ωB97M-V//ωB97X-D3(BJ) run on gaseous IrCp(C4H6), name: (butadiene)(cyclopentadienyl)iridium finished: carbon 2p content of the orbital vacated by vertical electron removal = 47 %, iridium 5d content of the orbital vacated by vertical electron removal = 44 %, hydrogen 1s content of the orbital vacated by vertical electron removal = 5 %, rms radius of the orbital vacated by ionization without geometry relaxation = 1.9 Å
ωB97M-V//ωB97X-D3(BJ) run on gaseous imidazole finished: carbon 2p content of the orbital vacated by vertical electron removal = 92 %, nitrogen 2p content of the orbital vacated by vertical electron removal = 6 %, rms radius of the orbital vacated by ionization without geometry relaxation = 1.6 Å
ωB97M-V//ωB97X-D3(BJ) run on gaseous Si(allyl)F3, name: (allyl)trifluorosilane finished: carbon 2p content of the orbital vacated by vertical electron removal = 89 %, rms radius of the orbital vacated by ionization without geometry relaxation = 1.6 Å
ωB97M-V//ωB97X-D3(BJ) run on gaseous GeH3Me, name: methylgermane finished: carbon 2p content of the orbital vacated by vertical electron removal = 50 %, germanium 4p content of the orbital vacated by vertical electron removal = 26 %, hydrogen 1s content of the orbital vacated by vertical electron removal = 20 %, rms radius of the orbital vacated by ionization without geometry relaxation = 1.6 Å
ωB97M-V//ωB97X-D3(BJ) run on gaseous Rh(MeCp)(C4H6), name: (butadiene)(methylcyclopentadienyl)rhodium finished: carbon 2p content of the orbital vacated by vertical electron removal = 60 %, rhodium 4d content of the orbital vacated by vertical electron removal = 34 %, rms radius of the orbital vacated by ionization without geometry relaxation = 2.0 Å
ωB97M-V//ωB97X-D3(BJ) run on gaseous CF3CHF, name: 1,2,2,2-tetrafluoroethyl radical finished: carbon 2p content of the orbital vacated by vertical electron removal = 72 %, fluorine 2p content of the orbital vacated by vertical electron removal = 22 %, ionized-orbital character not attributable to occupied free-atom shells (vertical ionization) = 5 %, rms radius of the orbital vacated by ionization without geometry relaxation = 1.2 Å
ωB97M-V//ωB97X-D3(BJ) run on gaseous W(tBu)F5, name: (tert-butyl)pentafluorotungsten finished: carbon 2p content of the orbital vacated by vertical electron removal = 45 %, tungsten 5d content of the orbital vacated by vertical electron removal = 21 %, hydrogen 1s content of the orbital vacated by vertical electron removal = 15 %, fluorine 2p content of the orbital vacated by vertical electron removal = 12 %, rms radius of the orbital vacated by ionization without geometry relaxation = 1.9 Å
ωB97M-V//ωB97X-D3(BJ) run on gaseous GaCp, name: (cyclopentadienyl)gallium finished: carbon 2p content of the orbital vacated by vertical electron removal = 90 %, gallium 4p content of the orbital vacated by vertical electron removal = 7 %, rms radius of the orbital vacated by ionization without geometry relaxation = 1.7 Å
ωB97M-V//ωB97X-D3(BJ) run on gaseous Rh(allyl)3, name: tris(allyl)rhodium finished: carbon 2p content of the orbital vacated by vertical electron removal = 89 %, rhodium 4d content of the orbital vacated by vertical electron removal = 6 %, rms radius of the orbital vacated by ionization without geometry relaxation = 2.3 Å
ωB97M-V//ωB97X-D3(BJ) run on gaseous Al(allyl)Me2, name: (allyl)dimethylaluminium finished: carbon 2p content of the orbital vacated by vertical electron removal = 84 %, aluminum 3p content of the orbital vacated by vertical electron removal = 8 %, rms radius of the orbital vacated by ionization without geometry relaxation = 1.8 Å
ωB97M-V//ωB97X-D3(BJ) run on gaseous Pt(MeCp)Me2, name: dimethyl(methylcyclopentadienyl)platinum finished: carbon 2p content of the orbital vacated by vertical electron removal = 54 %, platinum 5d content of the orbital vacated by vertical electron removal = 39 %, hydrogen 1s content of the orbital vacated by vertical electron removal = 5 %, rms radius of the orbital vacated by ionization without geometry relaxation = 1.9 Å
ωB97M-V//ωB97X-D3(BJ) run on gaseous IrCp(CO)(N2), name: carbonyl(cyclopentadienyl)(dinitrogen)iridium finished: carbon 2p content of the orbital vacated by vertical electron removal = 45 %, iridium 5d content of the orbital vacated by vertical electron removal = 36 %, nitrogen 2p content of the orbital vacated by vertical electron removal = 9 %, oxygen 2p content of the orbital vacated by vertical electron removal = 6 %, rms radius of the orbital vacated by ionization without geometry relaxation = 2.1 Å